Relaxed structures from a DFT study of interstitial H near the interface of HfO2 on In-terminated InAs(001)

They can include metastable forms and reference structures, such as a clean host or a free molecule. Learned potentials proposed many of the starting structures, and made any amorphous part.

A periodic cell (As40H3Hf42In48O95, charge +1), relaxed in r2SCAN:
228
Lattice="12.2171 0 0 0 12.2171 0 -0.5656 0.4822 28.2393" pbc="T T T"
O 0.86 0.74 0.036
In 12.024 2.762 0.233
In 5.893 3.262 0.201
In 8.616 6.883 0.404
In 9.285 11.905 0.441
In 2.856 0.121 0.709
In 2.751 6.535 0.751
As 10.663 7.965 1.601
As 1.2 4.637 1.693
As 7.369 4.898 1.7
As 10.359 1.622 1.841
As 7.35 10.791 1.775
As 4.562 1.678 1.917
As 4.523 8.038 1.856
As 1.306 10.696 2.015
In 2.892 3.256 3.221
In 11.898 6.224 3.192
In 9.021 9.292 3.228
In 11.998 0.138 3.341
In 8.848 3.296 3.26
In 5.889 6.339 3.344
In 5.972 0.111 3.424
In 2.897 9.289 3.496
As 1.35 1.728 4.774
As 10.435 4.733 4.817
As 4.344 4.785 4.828
As 1.271 7.679 4.815
As 7.478 7.829 4.829
As 10.436 10.851 4.849
As 7.446 1.726 4.886
As 4.424 10.857 4.971
In 2.843 0.231 6.346
In 12.025 3.213 6.311
In 8.92 6.259 6.35
In 12.005 9.289 6.293
In 8.96 0.169 6.396
In 5.866 3.248 6.355
In 2.807 6.249 6.388
In 5.978 9.317 6.422
As 10.455 7.796 7.849
As 1.328 10.848 7.803
As 4.335 1.747 7.917
As 10.528 1.683 7.88
As 1.281 4.741 7.931
As 7.376 4.776 7.906
As 4.386 7.774 7.884
As 7.48 10.846 7.976
In 8.982 3.246 9.328
In 2.909 9.396 9.323
In 5.862 0.173 9.383
In 11.925 6.277 9.387
In 12.016 12.301 9.371
In 2.801 3.238 9.473
In 5.878 6.304 9.476
In 9.007 9.267 9.482
As 7.465 1.703 10.804
As 1.16 8.027 10.834
As 1.271 1.641 10.907
As 4.304 4.816 11.031
As 10.409 4.791 10.954
As 7.429 7.773 11.031
As 10.668 10.684 10.991
As 4.418 10.813 10.953
H 2.192 7.028 11.37
In 8.937 12.23 12.188
In 6.016 3.285 12.32
In 11.905 3.159 12.354
In 2.839 12.352 12.38
In 8.924 6.264 12.603
In 5.989 9.367 12.571
In -0.033 9.391 12.866
In 3.052 6.036 13.064
As 4.523 1.656 13.678
As 10.212 1.671 13.727
As 7.759 10.757 13.959
As 1.202 4.463 14.096
As 7.361 4.68 14.134
As 10.577 7.633 14.18
As 4.366 7.996 14.231
As 1.531 11.092 14.27
In 6.04 12.331 15.115
In 11.792 0.434 15.336
In 3.155 3.114 15.306
In 8.527 2.703 15.509
In 11.505 5.538 15.541
In 5.683 6.11 15.542
In 9.457 9.349 15.83
O 3.924 4.947 16.012
In 3.223 9.759 15.981
O 11.081 10.778 16.036
O 10.06 4.128 16.138
O 5.156 10.81 16.221
O 6.701 1.693 16.432
O 2.746 1.65 16.641
O -0.132 2.016 16.775
H 8.122 9.316 16.918
O 9.449 1.673 17.178
O 1.559 9.252 17.314
O 10.857 8.357 17.545
O 11.78 5.37 17.692
O 5.614 6.349 17.66
O 8.415 6.545 17.659
Hf 10.709 3.219 17.837
O 4.126 9.062 17.817
Hf -0.259 10.126 17.75
Hf 1.447 1.678 18.036
Hf 3.852 5.306 18.054
O 4.693 3.374 18.249
Hf 5.682 10.372 18.184
Hf 5.838 1.826 18.267
O 0.773 11.938 18.281
O 2.275 3.929 18.527
Hf 10.222 6.713 18.51
O 7.529 11.4 18.524
O 4.906 12.296 18.484
O 10.111 10.884 18.606
O 2.285 6.549 18.685
Hf 9.079 0.493 18.802
Hf 7.07 6.814 19.023
O 6.898 8.892 19.024
O 9.745 4.6 19.149
Hf 2.574 8.68 19.093
O 0.112 3.087 19.202
O 7.559 2.037 19.25
Hf 0.762 5.164 19.442
O 10.028 2.128 19.639
O 2.599 1.309 19.683
O 0.456 9.609 19.68
Hf 8.631 9.965 19.735
O 2.886 10.609 19.738
O 9.017 7.781 19.862
O 4.359 5.128 20.019
O 11.751 6.873 19.965
O 7.228 5.072 20.076
Hf 3.472 3.232 20.217
O 4.331 7.921 20.177
O 5.321 10.47 20.24
Hf 8.462 3.504 20.322
O 5.055 1.919 20.396
Hf 1.211 11.488 20.43
Hf 4.228 12.145 20.451
O 11.727 12.527 20.565
O 8.996 11.854 20.739
O 2.143 4.909 20.978
Hf 11.534 2.378 21.107
O 1.836 7.859 21.111
O 10.218 9.538 21.237
Hf -0.065 8.413 21.279
O -0.295 4.55 21.377
Hf 3.463 6.514 21.409
O 6.872 7.307 21.46
Hf 5.611 8.916 21.491
O 7.667 9.774 21.698
O 1.22 2.527 21.825
O 2.64 12.17 21.826
O 5.795 12.367 21.888
O 9.722 3.24 21.984
O 6.975 3.291 22.026
O 8.875 5.859 22.035
Hf 8.869 7.961 22.018
Hf 10.56 11.516 22.089
O 0.396 10.453 22.168
O 3.723 2.921 22.256
Hf 6.902 5.308 22.334
O 4.994 5.605 22.499
Hf 5.503 1.977 22.589
O 10.849 7.447 22.648
O 11.181 1.168 22.706
Hf 10.559 5.104 22.802
O 4.23 8.059 22.767
Hf 1.415 4.473 22.877
Hf 2.313 1.462 23.22
O 5.571 10.121 23.218
Hf 7.14 11.423 23.157
O 2.73 5.887 23.305
O 9.023 12.27 23.403
O 0.085 5.646 23.823
Hf 9.828 1.957 23.976
O 8.595 8.065 23.974
O 10.832 10.632 24.041
O 4.079 1.069 24.086
O 6.687 1.072 24.079
O 11.098 3.519 24.116
O 1.012 0.431 24.345
O 1.886 3.17 24.313
O 6.848 5.362 24.343
Hf 4.53 6.15 24.42
Hf 0.718 10.598 24.379
Hf 4.26 9.264 24.548
O 9.826 5.745 24.671
O 0.376 8.59 24.685
O 2.738 10.587 24.709
Hf 10.585 7.835 24.808
O 8.377 3.041 24.87
O 7.75 10.545 24.952
O 5.757 7.826 25.057
O 3.189 7.656 25.244
O 4.137 4.544 25.412
O 10.627 0.961 25.521
Hf 11.586 4.819 25.706
Hf 7.468 8.596 25.72
Hf 9.603 11.215 25.654
Hf 6.997 1.838 25.939
Hf 8.256 4.884 25.881
O 9.704 9.145 26.041
O 5.05 10.447 26.04
Hf 3.912 12.261 25.988
Hf 1.351 7.379 26.089
O 1.375 5.348 26.172
O 11.526 6.826 26.248
Hf 0.331 1.013 26.289
Hf 2.536 3.676 26.286
O 0.209 11.116 26.317
O 2.421 1.446 26.499
O 8.21 0.501 26.633
O 0.266 3.133 26.56
O 8.099 6.77 26.603
O 5.273 1.276 26.683
O 6.908 3.654 26.96
O 10.028 4.344 26.954
H 2.896 6.727 27.402
O 1.013 8.463 27.729
O 6.921 8.909 27.659
O 10.075 11.188 27.666
O 3.498 11.491 27.842
O 3.371 4.078 27.983
In -0.414 10.017 28.164
In 5.171 10.111 28.204

A periodic cell (As40H3Hf42In48O95, charge +1), relaxed in r2SCAN:
228
Lattice="12.2171 0 0 0 12.2171 0 -0.5656 0.4822 28.2393" pbc="T T T"
O 0.84 0.746 0.037
In 12.001 2.757 0.216
In 5.89 3.255 0.178
In 8.628 6.893 0.398
In 9.287 11.9 0.443
In 2.868 0.153 0.665
In 2.771 6.538 0.75
As 10.668 7.977 1.605
As 1.206 4.633 1.672
As 7.364 4.905 1.68
As 7.359 10.783 1.788
As 10.361 1.619 1.853
As 4.579 1.672 1.915
As 4.54 8.04 1.864
As 1.337 10.707 1.984
In 2.914 3.273 3.182
In 8.816 3.293 3.233
In 11.93 6.232 3.16
In 9.032 9.294 3.248
In 12.009 0.108 3.319
In 5.978 0.105 3.431
In 5.919 6.35 3.35
In 2.906 9.301 3.486
As 1.419 1.681 4.76
As 4.373 4.766 4.809
As 10.404 4.781 4.783
As 1.255 7.706 4.801
As 7.454 1.723 4.893
As 7.499 7.831 4.857
As 10.455 10.853 4.87
As 4.431 10.852 4.977
In 11.773 2.947 6.03
In 2.858 6.296 6.298
In 12.005 9.289 6.339
In 2.848 0.161 6.416
In 8.957 0.159 6.415
In 5.871 3.232 6.37
In 8.923 6.273 6.415
In 5.984 9.323 6.446
As 4.344 1.72 7.921
As 10.53 1.68 7.937
As 7.37 4.769 7.912
As 4.388 7.785 7.888
As 10.472 7.796 7.905
As 1.349 10.779 7.879
As 7.482 10.851 7.995
As 1.428 4.928 8.142
H 2.339 5.859 8.936
In 5.859 0.16 9.419
In 8.962 3.271 9.368
In -0.17 12.27 9.412
In 5.856 6.284 9.485
In 2.877 9.282 9.463
In 8.988 9.268 9.52
In 2.871 3.165 9.56
In 11.893 6.39 9.604
As 7.452 1.712 10.826
As 1.251 1.64 10.951
As 10.374 4.784 11.014
As 7.396 7.775 11.047
As 10.642 10.7 11.006
As 4.416 10.8 10.976
As 4.318 4.812 11.055
As 1.318 7.861 11.094
In 8.927 12.246 12.21
In 11.915 3.191 12.426
In 6.017 3.31 12.361
In 2.834 12.337 12.408
In 8.891 6.287 12.649
In 5.96 9.356 12.63
In 2.778 6.327 12.675
In -0.015 9.382 12.824
As 4.508 1.667 13.682
As 10.203 1.681 13.745
As 1.242 4.58 14.044
As 7.744 10.774 13.973
As 7.342 4.699 14.175
As 10.575 7.656 14.187
As 4.283 7.963 14.184
As 1.51 11.085 14.281
In 6.019 12.347 15.126
In 11.795 0.44 15.339
In 3.106 3.16 15.254
In 8.522 2.72 15.524
In 11.52 5.541 15.529
In 5.586 6.115 15.504
In 9.445 9.375 15.815
In 3.233 9.732 15.963
O 10.073 4.136 16.14
O 3.908 4.921 16.066
O 11.071 10.795 16.051
O 5.153 10.813 16.228
O 6.695 1.702 16.444
O 2.738 1.703 16.623
O -0.136 2.017 16.787
H 8.142 9.333 16.942
O 9.439 1.69 17.193
O 1.566 9.256 17.318
O 10.867 8.369 17.56
O 11.787 5.378 17.695
O 5.614 6.35 17.654
O 8.429 6.549 17.658
Hf -0.254 10.132 17.749
Hf 10.712 3.229 17.84
O 4.131 9.059 17.819
Hf 1.459 1.701 18.031
Hf 3.864 5.305 18.077
Hf 5.684 10.373 18.183
Hf 5.841 1.828 18.277
O 4.697 3.375 18.298
O 0.785 11.949 18.285
Hf 10.233 6.723 18.509
O 7.532 11.405 18.534
O 4.909 12.298 18.492
O 2.277 3.927 18.553
O 10.118 10.898 18.621
O 2.29 6.55 18.703
Hf 9.082 0.5 18.812
Hf 7.074 6.814 19.004
O 6.903 8.891 19.021
Hf 2.579 8.683 19.092
O 0.111 3.095 19.209
O 9.749 4.606 19.157
O 7.557 2.041 19.268
Hf 0.766 5.17 19.447
O 2.596 1.298 19.686
O 10.029 2.134 19.652
O 0.461 9.623 19.683
Hf 8.637 9.967 19.732
O 2.896 10.605 19.751
O 9.024 7.787 19.867
O 11.757 6.878 19.973
O 4.361 5.127 20.052
O 7.231 5.081 20.081
Hf 3.47 3.233 20.235
O 4.337 7.919 20.185
O 5.332 10.468 20.244
Hf 8.467 3.512 20.328
O 5.049 1.912 20.42
Hf 1.222 11.509 20.412
Hf 4.236 12.141 20.457
O 11.726 12.532 20.57
O 8.993 11.858 20.755
O 2.14 4.92 20.995
Hf 11.539 2.383 21.109
O 1.84 7.869 21.12
O 10.223 9.544 21.244
Hf -0.059 8.423 21.276
O -0.292 4.551 21.388
Hf 3.462 6.52 21.42
O 6.878 7.312 21.473
Hf 5.615 8.915 21.493
O 7.673 9.774 21.699
O 1.233 2.535 21.825
O 2.648 12.175 21.833
O 5.805 12.364 21.895
O 9.725 3.241 21.996
O 6.976 3.298 22.031
O 8.879 5.86 22.044
Hf 8.876 7.964 22.016
Hf 10.57 11.521 22.088
O 0.404 10.466 22.172
O 3.731 2.931 22.278
Hf 6.901 5.317 22.33
O 4.997 5.62 22.519
Hf 5.511 1.98 22.591
O 11.196 1.173 22.715
O 10.855 7.452 22.652
Hf 10.565 5.11 22.808
O 4.227 8.072 22.775
Hf 1.418 4.476 22.888
Hf 7.156 11.422 23.142
Hf 2.322 1.465 23.218
O 5.587 10.122 23.225
O 2.733 5.889 23.325
O 9.036 12.272 23.417
O 0.09 5.655 23.833
Hf 9.834 1.965 23.97
O 8.604 8.07 23.978
O 10.842 10.634 24.045
O 4.083 1.069 24.098
O 6.697 1.075 24.08
O 11.106 3.526 24.124
O 1.892 3.169 24.325
O 6.86 5.363 24.348
O 1.027 0.438 24.358
Hf 4.532 6.154 24.435
Hf 0.729 10.603 24.367
Hf 4.268 9.269 24.548
O 9.832 5.749 24.68
O 0.387 8.598 24.69
O 2.747 10.592 24.716
Hf 10.593 7.842 24.807
O 8.388 3.044 24.881
O 7.76 10.549 24.951
O 5.763 7.83 25.063
O 3.197 7.665 25.256
O 4.144 4.552 25.44
O 10.629 0.969 25.525
Hf 9.609 11.22 25.647
Hf 11.592 4.826 25.711
Hf 7.476 8.604 25.713
Hf 7.004 1.839 25.936
Hf 8.255 4.891 25.874
O 9.714 9.151 26.045
O 5.064 10.457 26.039
Hf 3.924 12.261 25.986
Hf 1.357 7.386 26.091
O 1.381 5.356 26.18
Hf 0.326 1.014 26.285
Hf 2.534 3.68 26.293
O 11.533 6.835 26.253
O 0.214 11.121 26.317
O 2.425 1.439 26.537
O 8.211 0.502 26.642
O 0.276 3.139 26.562
O 8.104 6.776 26.606
O 5.277 1.289 26.689
O 6.911 3.658 26.96
O 10.038 4.345 26.966
H 2.915 6.727 27.404
O 1.023 8.464 27.738
O 6.931 8.918 27.66
O 10.08 11.192 27.668
O 3.517 11.488 27.847
O 3.357 4.072 28.004
In -0.41 10.021 28.148
In 5.183 10.115 28.202

A periodic cell (As40H3Hf42In48O95, net moment 1 μB), relaxed in r2SCAN:
228
Lattice="12.2171 0 0 0 12.2171 0 -0.5656 0.4822 28.2393" pbc="T T T"
O 0.871 0.736 0.047
In 12.032 2.757 0.243
In 5.891 3.261 0.2
In 8.625 6.886 0.405
In 9.296 11.901 0.441
In 2.863 0.111 0.722
In 2.776 6.512 0.748
As 10.678 7.964 1.595
As 1.22 4.624 1.694
As 7.375 4.898 1.688
As 10.37 1.612 1.845
As 7.365 10.781 1.775
As 4.574 1.671 1.914
As 4.538 8.028 1.852
As 1.31 10.684 2.015
In 2.896 3.229 3.229
In 8.851 3.295 3.244
In 11.93 6.229 3.18
In 9.042 9.29 3.234
In 5.918 6.343 3.346
In 5.989 0.108 3.417
In 12.008 0.128 3.352
In 2.899 9.268 3.488
As 1.367 1.698 4.793
As 10.47 4.718 4.777
As 4.355 4.784 4.807
As 1.284 7.672 4.826
As 7.507 7.823 4.839
As 7.464 1.721 4.875
As 10.456 10.838 4.863
As 4.423 10.853 4.941
In 5.846 3.222 6.321
In 12.043 3.213 6.306
In 9.014 6.265 6.325
In 12.022 9.28 6.328
In 2.841 0.172 6.376
In 8.971 0.164 6.399
In 2.819 6.218 6.386
In 5.985 9.341 6.393
As 7.476 4.699 7.822
As 4.339 1.724 7.9
As 10.56 1.669 7.868
As 1.264 4.758 7.932
As 4.381 7.797 7.865
As 10.5 7.778 7.896
As 1.37 10.773 7.87
As 7.48 10.848 7.966
In 6.24 6.528 9.175
In 5.863 0.165 9.386
In 2.729 3.165 9.412
In 9.053 3.227 9.359
In 12.027 12.273 9.373
In 12.011 6.329 9.5
In 2.89 9.293 9.48
In 9.027 9.29 9.482
H 4.588 5.749 10.304
As 7.463 1.717 10.787
As 1.237 1.628 10.928
As 10.428 4.805 10.97
As 10.647 10.71 10.989
As 4.419 10.829 10.97
As 1.334 7.834 11.069
As 7.449 7.815 11.08
As 4.067 4.633 11.219
In 8.931 12.254 12.191
In 11.903 3.179 12.406
In 6.083 3.312 12.353
In 2.824 12.356 12.404
In 8.944 6.261 12.636
In 5.913 9.364 12.624
In 2.664 6.353 12.795
In -0.014 9.383 12.79
As 4.511 1.698 13.663
As 10.194 1.68 13.748
As 7.721 10.781 13.945
As 1.185 4.548 14.095
As 7.357 4.715 14.178
As 10.584 7.666 14.188
As 4.267 7.968 14.211
As 1.511 11.086 14.279
In 6.009 12.362 15.121
In 11.803 0.445 15.332
In 3.1 3.157 15.263
In 8.504 2.699 15.528
In 11.468 5.539 15.549
In 5.586 6.118 15.513
In 9.414 9.419 15.758
In 3.225 9.758 15.97
O 3.903 4.92 16.072
O 11.055 10.805 16.057
O 10.026 4.131 16.169
O 5.17 10.824 16.236
O 6.674 1.696 16.461
O 2.732 1.696 16.629
O -0.148 2.028 16.792
H 8.174 9.335 16.956
O 9.431 1.671 17.206
O 1.552 9.257 17.328
O 10.867 8.362 17.577
O 11.766 5.37 17.713
O 5.599 6.349 17.669
O 8.415 6.542 17.672
Hf -0.276 10.12 17.748
O 4.12 9.071 17.826
Hf 10.692 3.22 17.852
Hf 1.445 1.698 18.032
Hf 3.852 5.301 18.083
Hf 5.678 10.374 18.189
Hf 5.827 1.826 18.292
O 4.68 3.37 18.305
O 0.773 11.95 18.291
Hf 10.221 6.723 18.518
O 7.523 11.404 18.549
O 4.894 12.295 18.503
O 2.261 3.925 18.558
O 10.11 10.897 18.638
O 2.279 6.548 18.707
Hf 9.073 0.496 18.826
Hf 7.06 6.81 19.016
O 6.895 8.889 19.025
Hf 2.566 8.684 19.092
O 0.098 3.089 19.22
O 9.736 4.602 19.176
O 7.545 2.039 19.28
Hf 0.75 5.166 19.452
O 2.581 1.294 19.69
O 10.016 2.13 19.665
O 0.447 9.625 19.688
Hf 8.629 9.962 19.74
O 2.884 10.601 19.762
O 9.015 7.786 19.875
O 11.748 6.877 19.983
O 4.346 5.12 20.059
O 7.215 5.076 20.089
Hf 3.45 3.229 20.244
O 4.331 7.914 20.186
Hf 8.455 3.51 20.341
O 5.322 10.466 20.252
O 5.031 1.91 20.43
Hf 1.209 11.512 20.41
Hf 4.223 12.135 20.467
O 11.711 12.531 20.577
O 8.979 11.853 20.774
O 2.126 4.923 20.999
Hf 11.528 2.384 21.118
O 1.832 7.872 21.122
Hf -0.067 8.426 21.281
O 10.214 9.542 21.254
O -0.303 4.548 21.395
Hf 3.451 6.52 21.421
O 6.87 7.308 21.476
Hf 5.606 8.912 21.496
O 7.664 9.767 21.704
O 1.227 2.534 21.825
O 2.635 12.177 21.837
O 5.8 12.362 21.896
O 9.716 3.239 22.007
O 6.963 3.296 22.04
O 8.869 5.855 22.047
Hf 8.868 7.96 22.022
Hf 10.564 11.518 22.097
O 0.395 10.465 22.175
O 3.72 2.936 22.285
Hf 6.892 5.314 22.34
O 4.987 5.623 22.52
Hf 5.497 1.975 22.597
O 11.189 1.171 22.722
O 10.847 7.448 22.655
Hf 10.554 5.107 22.815
O 4.217 8.073 22.776
Hf 1.408 4.479 22.893
Hf 7.152 11.42 23.143
Hf 2.311 1.466 23.227
O 5.58 10.123 23.227
O 2.723 5.892 23.326
O 9.034 12.269 23.433
O 0.08 5.655 23.839
Hf 9.836 1.959 23.989
O 8.596 8.063 23.981
O 4.078 1.067 24.092
O 6.691 1.072 24.081
O 11.105 3.523 24.13
O 10.839 10.63 24.052
O 1.878 3.171 24.326
O 1.016 0.433 24.356
O 6.848 5.359 24.353
Hf 4.523 6.153 24.437
Hf 0.725 10.599 24.375
Hf 4.264 9.268 24.552
O 9.824 5.745 24.683
O 0.38 8.592 24.691
O 2.744 10.592 24.713
Hf 10.587 7.836 24.811
O 8.382 3.04 24.881
O 7.751 10.543 24.95
O 5.757 7.826 25.063
O 3.19 7.664 25.255
O 4.134 4.544 25.428
O 10.634 0.963 25.536
Hf 9.601 11.216 25.649
Hf 11.583 4.82 25.721
Hf 7.47 8.598 25.72
Hf 6.999 1.834 25.938
Hf 8.251 4.885 25.886
O 9.703 9.145 26.044
O 5.056 10.449 26.045
Hf 3.914 12.26 25.992
Hf 1.352 7.379 26.095
O 1.372 5.348 26.185
Hf 0.336 1.006 26.3
Hf 2.532 3.674 26.297
O 11.525 6.831 26.257
O 0.226 11.113 26.323
O 2.425 1.447 26.506
O 8.211 0.498 26.635
O 0.267 3.131 26.57
O 8.098 6.771 26.607
O 5.275 1.275 26.687
O 6.905 3.65 26.961
O 10.027 4.346 26.966
H 2.91 6.722 27.393
O 1.025 8.454 27.738
O 6.93 8.912 27.661
O 10.084 11.189 27.662
O 3.503 11.488 27.846
O 3.365 4.08 27.995
In -0.408 10.013 28.162
In 5.178 10.11 28.207

A periodic cell (As40H3Hf42In48O95, charge +1), relaxed in HSE06:
228
Lattice="12.2171 0 0 0 12.2171 0 -0.5656 0.4822 28.2393" pbc="T T T"
O 0.883 0.745 0.042
In 12.029 2.762 0.238
In 5.901 3.282 0.212
In 8.609 6.885 0.409
In 9.297 11.884 0.45
In 2.864 0.122 0.724
In 2.73 6.539 0.768
As 10.653 7.961 1.618
As 1.202 4.625 1.72
As 7.377 4.895 1.719
As 10.372 1.606 1.845
As 7.357 10.78 1.791
As 4.566 1.685 1.923
As 4.52 8.029 1.859
As 1.314 10.697 2.026
In 2.893 3.238 3.243
In 11.882 6.211 3.192
In 9.017 9.277 3.246
In 11.991 0.117 3.349
In 8.85 3.274 3.262
In 5.877 6.325 3.345
In 5.967 0.109 3.424
In 2.904 9.284 3.497
As 1.361 1.679 4.781
As 10.433 4.715 4.822
As 4.345 4.771 4.842
As 1.268 7.671 4.804
As 7.457 7.82 4.831
As 7.449 1.708 4.892
As 10.437 10.832 4.867
As 4.426 10.847 4.974
In 12.016 3.155 6.279
In 8.897 6.243 6.33
In 12.032 9.282 6.292
In 8.955 0.149 6.407
In 2.842 0.187 6.376
In 5.869 3.228 6.36
In 2.812 6.263 6.372
In 5.97 9.309 6.431
As 10.428 7.813 7.835
As 4.339 1.721 7.918
As 10.527 1.664 7.886
As 1.323 4.668 7.876
As 7.386 4.755 7.903
As 4.386 7.76 7.891
As 1.329 10.805 7.852
As 7.481 10.824 7.987
In 11.678 5.961 9.121
In 8.946 3.192 9.337
In 2.936 9.369 9.367
In 12.01 12.289 9.39
In 5.863 12.371 9.393
In 2.83 3.208 9.496
In 5.872 6.267 9.467
In 8.984 9.253 9.528
H 0.461 7.24 10.6
As 7.433 1.69 10.828
As 1.267 1.636 10.911
As 10.362 4.737 10.993
As 4.293 4.822 11.017
As 7.392 7.764 11.039
As 10.649 10.688 11.001
As 4.428 10.815 10.979
As 1.562 8.071 11.278
In 8.93 12.24 12.202
In 5.986 3.302 12.326
In 11.942 3.163 12.393
In 2.838 12.359 12.394
In 8.901 6.297 12.624
In 5.973 9.358 12.619
In 2.857 6.289 12.748
In -0.042 9.465 12.899
As 4.509 1.671 13.683
As 10.215 1.68 13.727
As 1.243 4.572 14.025
As 7.744 10.778 13.966
As 7.346 4.686 14.129
As 10.588 7.65 14.174
As 4.334 7.964 14.211
As 1.53 11.129 14.299
In 6.022 12.349 15.126
In 3.113 3.168 15.249
In 11.794 0.451 15.34
In 8.536 2.726 15.505
In 11.533 5.537 15.522
In 5.622 6.094 15.514
In 9.467 9.376 15.806
In 3.242 9.737 15.969
O 11.087 10.794 16.035
O 10.09 4.136 16.114
O 3.927 4.92 16.054
O 5.146 10.829 16.227
O 6.694 1.702 16.433
O 2.714 1.729 16.61
O -0.145 1.997 16.795
H 8.151 9.323 16.907
O 9.428 1.715 17.184
O 1.576 9.272 17.312
O 5.633 6.338 17.646
O 10.876 8.375 17.551
O 11.788 5.385 17.682
O 8.44 6.558 17.655
Hf -0.247 10.14 17.748
Hf 10.712 3.239 17.832
O 4.134 9.069 17.816
Hf 1.458 1.706 18.035
Hf 3.871 5.308 18.072
Hf 5.685 10.379 18.186
Hf 5.848 1.831 18.273
O 4.704 3.378 18.301
O 0.789 11.953 18.298
Hf 10.241 6.73 18.502
O 7.539 11.406 18.523
O 4.92 12.303 18.495
O 2.287 3.937 18.551
O 10.118 10.902 18.6
O 2.299 6.554 18.689
Hf 9.083 0.507 18.8
Hf 7.09 6.823 19.003
O 6.914 8.899 19.002
O 9.748 4.606 19.14
Hf 2.584 8.691 19.093
O 0.114 3.105 19.199
O 7.565 2.043 19.257
Hf 0.778 5.176 19.442
O 10.035 2.138 19.639
O 2.612 1.32 19.678
O 0.467 9.622 19.676
Hf 8.64 9.976 19.73
O 2.898 10.612 19.755
O 9.024 7.791 19.861
O 4.361 5.142 20.042
O 11.758 6.876 19.964
O 7.244 5.09 20.08
Hf 3.49 3.238 20.225
O 4.33 7.936 20.191
O 5.337 10.474 20.242
Hf 8.469 3.516 20.319
O 5.063 1.91 20.415
Hf 1.22 11.502 20.419
Hf 4.238 12.147 20.458
O 11.738 12.538 20.584
O 9.011 11.858 20.729
O 2.145 4.915 20.986
Hf 11.537 2.388 21.107
O 1.834 7.866 21.104
O 10.22 9.544 21.237
Hf -0.063 8.427 21.271
O -0.289 4.552 21.389
Hf 3.462 6.525 21.419
O 6.878 7.32 21.466
Hf 5.614 8.923 21.5
O 7.671 9.78 21.698
O 1.215 2.534 21.845
O 2.642 12.186 21.822
O 5.796 12.363 21.909
O 6.973 3.304 22.023
O 9.725 3.254 21.98
O 8.877 5.87 22.047
Hf 8.871 7.968 22.014
Hf 10.566 11.522 22.088
O 0.393 10.455 22.168
O 3.729 2.912 22.264
Hf 6.902 5.32 22.33
O 4.997 5.625 22.515
Hf 5.511 1.976 22.597
O 10.855 7.459 22.65
O 11.165 1.179 22.704
Hf 10.558 5.106 22.808
O 4.226 8.069 22.778
Hf 1.415 4.475 22.879
Hf 2.323 1.467 23.225
O 5.58 10.115 23.232
Hf 7.14 11.422 23.175
O 2.727 5.896 23.306
O 9.025 12.262 23.408
O 0.08 5.639 23.828
Hf 9.83 1.953 23.986
O 8.603 8.072 23.974
O 10.839 10.638 24.049
O 4.084 1.07 24.097
O 6.697 1.077 24.089
O 11.081 3.524 24.126
O 1.887 3.175 24.319
O 6.867 5.355 24.342
O 1.017 0.434 24.353
Hf 4.518 6.162 24.426
Hf 0.719 10.605 24.383
Hf 4.26 9.265 24.559
O 9.829 5.749 24.68
O 0.377 8.6 24.703
O 2.74 10.591 24.714
Hf 10.588 7.838 24.803
O 8.382 3.029 24.897
O 7.75 10.544 24.97
O 5.756 7.83 25.062
O 3.187 7.662 25.263
O 4.131 4.559 25.418
O 10.631 0.953 25.525
Hf 11.582 4.821 25.711
Hf 7.478 8.586 25.723
Hf 9.607 11.209 25.661
Hf 8.254 4.881 25.879
Hf 7.003 1.829 25.957
O 9.695 9.139 26.039
Hf 3.907 12.26 25.998
Hf 1.344 7.382 26.103
O 5.034 10.443 26.06
O 1.37 5.352 26.18
O 11.53 6.828 26.243
Hf 0.34 1.019 26.293
Hf 2.54 3.686 26.288
O 0.222 11.124 26.327
O 2.424 1.453 26.496
O 0.264 3.136 26.574
O 8.09 6.762 26.622
O 8.221 0.496 26.658
O 5.283 1.256 26.686
O 6.903 3.646 26.972
O 10.035 4.347 26.965
H 2.878 6.721 27.423
O 6.916 8.901 27.664
O 10.084 11.172 27.677
O 0.993 8.454 27.752
O 3.507 11.502 27.863
O 3.39 4.068 27.983
In -0.396 10.033 28.176
In 5.177 10.114 28.21
